O8Te3Zn2 (space group No. 15) / r2SCAN / mean Bader basin volume V_Bader of Zn 9.4 Å3 / mean Bader basin volume V_Bader of Te 19.9 Å3 / mean Bader basin volume V_Bader of O 14.2 Å3